DFT results

| compound | symmetry | system | theory | remark | result | observed |
|---|---|---|---|---|---|---|
| Ir4Mg | No. 87 | - | DFT-PBEsol | - | C33 451.2 GPa; C44 194.4 GPa; ν (Hill average) 0.259; speed of sound (longitudinal, polycrystalline) 5.131 km/s; polycrystalline shear wave velocity 2.928 km/s; Debye temperature from elastic constants 399.5 K | - |
| Zn4B6O13 | No. 217 | point defect Se_O (4-fold site), doped with 3.85% selenium | HSE12 | - | computed maximum bandgap in the neighbourhood of the Fermi energy 5.524 eV; computed occupied-unoccupied gap 5.524 eV | undoped Zn4B6O13 (I-43m): band gap = 5.8 eV |
| Ge2Si2C | No. 44 | - | DFT-r2SCAN | - | unit cell dimension a 3.602 Å; unit-cell parameter b 3.633 Å; c-axis length 25.93 Å; D_calc 4.177 g cm⁻³; ⟨dNN⟩ 2.170 Å; shortest interatomic distance d_min 2.036 Å | - |
| In4Ga3BP8 | P2 | Pb substituting for Ga (site 2 of 3), 1 in 6 | DFT-r2SCAN | - | unit cell dimension a 5.623 Å; unit-cell parameter b 11.21 Å; c-axis length 5.633 Å; average bond length at the dopant site (4 nearest neighbors) 2.618 Å; change in average atomic volume 2.958 % | - |
| GaMnMoC | No. 164 | - | r²SCAN+rVV10 | - | computed energy gap 0.0 eV | - |
| Ba2Ir2BGe2 | C2/m | - | DFT-HSE06 | - | computed energy gap 0.0 eV | - |
| Ag5In2Sn2 | P-1 | (001) surface, 11.2 Å film | DFT-HSE06 | doubtful: it includes the strain energy of another functional's geometry | surface energy 0.6 J m-2 | - |
| Rb2NiBr4Cl2 | I4/mmm | - | MACE-MPA-0 (machine-learned potential) | - | K0 11 GPa | - |
| Al2Ag3Au3 | No. 189 | point defect Cu_Au, 1 out of 9 | DFT-r2SCAN | - | unit cell dimension a 7.298 Å; c-axis length 2.884 Å; average bond length at the dopant site (12 nearest neighbors) 2.804 Å; change in average atomic volume -1.378 % | - |
| CrCoMgS4 | No. 74 | neutral point defect V_Co, simulation box of 28 atoms | PBEsol+SOC | - | net spin magnetic moment per cell 9 Bohr magnetons; maximum site-projected spin moment 2.411 Bohr magnetons; largest absolute orbital contribution to an atom's magnetic moment 0.021 Bohr magnetons | - |
| Ti5HfSi4 | No. 83 | - | PET-MAD-S 1.6 (machine-learned potential) | - | E_f -0.8 eV/atom | - |
| Ir4TiSc3 | No. 123 | (110) face, 4.4 Å thick | HISS | - | electronic density of states near the Fermi level (within about 0.2 eV) 0.317 states/eV per atom | - |